Calculated properties

[DFT (r2SCAN)] AlMn3Hf2 (R-3m, rhombohedral): enthalpy of formation = -0.28 eV per atom